Compound  Case  Method  Remark  Result
a-Ga<sub>2</sub>O<sub>3</sub>  defect-free, quenched sample 3  HSE06 ΔSCF on r²SCAN geometries  such values missed their lab check; a learned potential made the glass  change in the mean binding-energy difference O 1s less Ga 2p (relative to crystalline β-Ga2O3) -0.09 eV
amorphous Ga-Zn oxide (Ga:Zn = 1:5)  defect-free, quenched sample 2  LAK ΔSCF on r²SCAN geometries  such values missed their lab check; a learned potential made the glass  change in the mean binding-energy difference O 1s less Ga 2p (relative to crystalline β-Ga2O3) -0.17 eV; change in the mean binding-energy difference O 1s less Zn 2p (relative to crystalline ZnO) -0.32 eV
a-In-Ga-O (cation ratio In:Ga = 3:1)  defect-free  LAK ΔSCF on r²SCAN geometries  such values missed their lab check; a learned potential made the glass  change in the mean binding-energy difference O 1s less Ga 2p (relative to crystalline β-Ga2O3, mean over 4 quenched samples) -0.37 eV; change in the mean binding-energy difference O 1s less Ga 2p (relative to crystalline β-Ga2O3, lowest of 4 quenched samples) -0.46 eV; change in the mean binding-energy difference O 1s less Ga 2p (relative to crystalline β-Ga2O3, highest of 4 quenched samples) -0.30 eV; scatter (1σ) of the change in the mean binding-energy difference O 1s less Ga 2p (over 4 quenched samples) 0.07 eV; change in the mean binding-energy difference O 1s less In 3d (relative to crystalline In2O3, mean over 4 quenched samples) -0.02 eV; change in the mean binding-energy difference O 1s less In 3d (relative to crystalline In2O3, lowest of 4 quenched samples) -0.09 eV
amorphous In-Ga-Zn-O (In:Ga:Zn = 1:2:1)  defect-free  HSE06 ΔSCF on r²SCAN geometries  such values missed their lab check; a learned potential made the glass  change in the mean binding-energy difference O 1s less Ga 2p (relative to crystalline β-Ga2O3, mean over 4 quenched samples) -0.25 eV; change in the mean binding-energy difference O 1s less Ga 2p (relative to crystalline β-Ga2O3, lowest of 4 quenched samples) -0.27 eV; change in the mean binding-energy difference O 1s less Ga 2p (relative to crystalline β-Ga2O3, highest of 4 quenched samples) -0.21 eV; scatter (1σ) of the change in the mean binding-energy difference O 1s less Ga 2p (over 4 quenched samples) 0.03 eV; change in the mean binding-energy difference O 1s less In 3d (relative to crystalline In2O3, mean over 4 quenched samples) 0.12 eV; change in the mean binding-energy difference O 1s less In 3d (relative to crystalline In2O3, lowest of 4 quenched samples) 0.04 eV
amorphous In-Ga-Zn-O (In:Ga:Zn = 4:2:3)  defect-free  LAK ΔSCF on r²SCAN geometries  such values missed their lab check; a learned potential made the glass  change in the mean binding-energy difference O 1s less Ga 2p (relative to crystalline β-Ga2O3, mean over 6 quenched samples) -0.29 eV; change in the mean binding-energy difference O 1s less Ga 2p (relative to crystalline β-Ga2O3, lowest of 6 quenched samples) -0.35 eV; change in the mean binding-energy difference O 1s less Ga 2p (relative to crystalline β-Ga2O3, highest of 6 quenched samples) -0.19 eV; scatter (1σ) of the change in the mean binding-energy difference O 1s less Ga 2p (over 6 quenched samples) 0.07 eV; change in the mean binding-energy difference O 1s less In 3d (relative to crystalline In2O3, mean over 6 quenched samples) 0.08 eV; change in the mean binding-energy difference O 1s less In 3d (relative to crystalline In2O3, lowest of 6 quenched samples) -0.04 eV
amorphous In-Ga-Zn oxide (In:Ga:Zn = 3:1:2)  defect-free  HSE06 ΔSCF on r²SCAN geometries  such values missed their lab check; a learned potential made the glass  change in the mean binding-energy difference O 1s less Ga 2p (relative to crystalline β-Ga2O3, mean over 7 quenched samples) -0.39 eV; change in the mean binding-energy difference O 1s less Ga 2p (relative to crystalline β-Ga2O3, lowest of 7 quenched samples) -0.48 eV; change in the mean binding-energy difference O 1s less Ga 2p (relative to crystalline β-Ga2O3, highest of 7 quenched samples) -0.30 eV; scatter (1σ) of the change in the mean binding-energy difference O 1s less Ga 2p (over 7 quenched samples) 0.07 eV; change in the mean binding-energy difference O 1s less In 3d (relative to crystalline In2O3, mean over 7 quenched samples) -0.01 eV; change in the mean binding-energy difference O 1s less In 3d (relative to crystalline In2O3, lowest of 7 quenched samples) -0.08 eV
amorphous In-Ga-Zn-O (In:Ga:Zn = 5:1:3)  defect-free  HSE06 ΔSCF on r²SCAN geometries  such values missed their lab check; a learned potential made the glass  change in the mean binding-energy difference O 1s less Ga 2p (relative to crystalline β-Ga2O3, mean over 4 quenched samples) -0.42 eV; change in the mean binding-energy difference O 1s less Ga 2p (relative to crystalline β-Ga2O3, lowest of 4 quenched samples) -0.62 eV; change in the mean binding-energy difference O 1s less Ga 2p (relative to crystalline β-Ga2O3, highest of 4 quenched samples) -0.25 eV; scatter (1σ) of the change in the mean binding-energy difference O 1s less Ga 2p (over 4 quenched samples) 0.15 eV; change in the mean binding-energy difference O 1s less In 3d (relative to crystalline In2O3, mean over 4 quenched samples) -0.02 eV; change in the mean binding-energy difference O 1s less In 3d (relative to crystalline In2O3, lowest of 4 quenched samples) -0.09 eV
amorphous Ga-Zn oxide (Ga:Zn = 2:1)  defect-free, quenched sample 1  HSE06 ΔSCF on r²SCAN geometries  such values missed their lab check; a learned potential made the glass  change in the mean binding-energy difference O 1s less Ga 2p (relative to crystalline β-Ga2O3) -0.12 eV; change in the mean binding-energy difference O 1s less Zn 2p (relative to crystalline ZnO) -0.06 eV